DFT results

| Formula | Case | Theory | Remark | Result |
|---|---|---|---|---|
| SiO2(101) (α-cristobalite, 4.9 single silanols/nm²) | reaction O-Si(SiCl3)Cl2* + N2H4 → O-Si(SiCl3)Cl(NHNH2)* + HCl (co-reactant's ligand exchange; following O-H* + Si2Cl6 → O-Si(SiCl3)Cl2* + HCl; the grafted Si is bonded to one O of the surface; SiCl3 = trichlorosilyl), simulation cell of area 1.63 nm² | rev-vdW-DF2//r2SCAN+rVV10 | r2SCAN+rVV10 missed its lab check on barriers; the saddle covers only part of the step | activation barrier (from the adsorbed state) 0.62 eV; transition-state energy (relative to the separated reactants) -0.39 eV; overall barrier (largest rise from any state to a later one, desorption included) 1.01 eV |
| Ge(001)-(2×1):Cl | reaction SiH2(g) + Cl* → SiH2Cl* (insertion in a surface bond) at a surface Ge atom, surface supercell of 2.56 nm² | HSE06-D3(BJ)//r2SCAN+rVV10 with a ωB97M-V cluster correction | not checked against measurements; a barrierless path may exist; a lower path may exist; other bonds change too | activation barrier (from the start of the path) 1.32 eV; reverse barrier 2.51 eV |
| F/Si(100)-(2×1) with F-Si-Si-F dimers | etch step F(g) → F (on the site's own Si), with the surface's Si-Si parted (the first reaction of F• near the Si-Si dimer bond of (*Si)2(*SiF)SiF; biaxially strained by -2%), in-plane cell area of 1.14 nm² | rev-vdW-DF2//r2SCAN+rVV10 | r2SCAN+rVV10 missed its lab check on barriers; a barrierless path may exist; another bond may react more easily; semilocal DFT tends to lower or remove radicals' barriers; the etchant has already bound at the start; the saddle may be that of another motion | activation barrier (from the start of the path) 0.35 eV; transition-state energy (relative to the separated reactants) -3.31 eV |